First-principles data

| Crystal | Symmetry | Functional | Remark | Heat of formation [eV per atom] | observed |
|---|---|---|---|---|---|
| Pt3Rh | Pmmm | PET-OMAD-S (machine-learned potential) | - | -0.02 | - |
| ScB4N5 | I-4m2 | r2SCAN | - | -1.00 | - |
| GaAgZr6 | Pm-3 | BLYP | - | -0.16 | - |
| calcium metavanadate | C2/m | LDA | doubtful: it includes the strain energy of another functional's geometry | -2.89 | formation enthalpy = -2330 kJ/mol (298 K) |